DFT results

According to r²SCAN+rVV10, the reaction Al-O-H* + AlMe3 → Al-O-AlMe2* + CH4 (next cycle's ligand exchange; following O-H* + AlMe3 → O-AlMe2* + CH4 and then O-AlMe2* + H2O → O-AlMe(OH)* + CH4 and then O-AlMe(OH)* + H2O → O-Al(OH)2* + CH4; the grafted Al is bonded to one O and one OH of the surface) on α-cristobalite SiO2(101) with 4.9 single silanols per nm² (1.63 nm² cell) (remark: the reference surface relaxed to a lower form; the starting fragment isn't quite the equation's) has a TS bond length of the new H-C bond of 1.44 Å, a TS bond length of the new Al-O bond of 1.88 Å, a TS bond length of the scissile O-H bond of 1.20 Å, a TS bond length of the scissile Al-C bond of 2.11 Å and a lower bound on the imaginary frequency of the transition state of 772 cm-1.